Computed values

According to r²SCAN+rVV10, Zn/Nb co-substituted wurtzite GaN with cation-site fractions of 25% Zn and 12.5% Nb (stress-free, Ga30Zn12Nb6N48 SQS supercell, one configuration) (remark: not checked against measurements) has a lattice parameter a of 3.233 Å and a c-axis lattice parameter of 5.217 Å.